Calculated properties

We ran r2SCAN on the strontium zirconate(010) surface (Pnma) (outermost layer SrO, subsurface O, from the bulk band edges) and found that its E_vac − E_VBM is 4.4 eV.
When the (111) surface plane of barium strontium calcium telluride BaSrCa2Te4 (P2/m) (outermost layer BaSrCa2Te4, subsurface BaSrCa2Te4, from the bulk band edges) is calculated with HSE06, the E_vac − E_VBM is 4.8 eV.
When the zinc phosphorus trisulfide(110) surface (C2/m) (outermost layer S, subsurface Zn, S, S and P, from the bulk band edges) is calculated with r²SCAN+rVV10, the E_vac − E_VBM is 6.1 eV.
When the potassium tetraamidozincate(001) surface (P-1) (outermost layer H, subsurface H, from the bulk band edges) is calculated with HSE06, the E_vac − E_VBM is 4.8 eV.
When the KAlAs2O7(1-10) surface (P-1) (outermost layer 2 O, subsurface 2 O and Al, from the bulk band edges) is calculated with r2SCAN, the E_vac − E_VBM is 7.8 eV.
When the α-MnMoO4-type chromium vanadate(110) surface (outermost layer O, subsurface O and Cr, from the bulk band edges) is calculated with r²SCAN+U, the E_vac − E_VBM is 6.5 eV.
When the (001) surface of AgCuHgSiSe4 (I-4) (ending in Cu (out of AgCu) over 2 Se, from the bulk band edges) is calculated with HSE06, the E_vac − E_VBM is 5.5 eV.
We ran HSE06 on the (0001) surface plane of calcium copper sulfide CaCu2S2 (P-3m1) (outermost layer Cu, subsurface S, from the bulk band edges) and found that its E_vac − E_VBM is 5.2 eV.